Computed values

fourth first-order saddle point for rupture of the Ta-O bond of the TaO(OH)2-OTaO(OH)2 cluster (a model of Ta2O5) by HF2⁻ in aqueous solution, 4 further explicit waters, etchant at 1 mol/L, a path on which the metal first binds the new group; at this point: Ta-O breaks | ωB97M-V/SMD//B3LYP-D4 | Ta(central)–O(leaving) Wiberg index 0.04 | partial charge on the central Ta from IAO population analysis 1.99 e | q_IAO(leaving O) -0.79 e
first activated complex in the rupture of the Ta-O bond of the Ta2O5 model cluster TaO(OH)2-OTaO(OH)2 by the F⁻ anion in aqueous medium, 3 further explicit waters, etchant at 1 mol/L, a path on which the metal first binds the new group; at this point: Ta-F forms | ωB97M-V/SMD//B3LYP-D4 | Ta(central)–O(leaving) Wiberg index 0.68 | WBI(Ta–F, forming) 0.04